Simulation summary

1. CV2 (P-3m1), -1.2% uniaxial strain along [11-20]: GFN1-xTB (tight binding) lowest zone-center optical phonon frequency (negative if imaginary) 147.9 cm^-1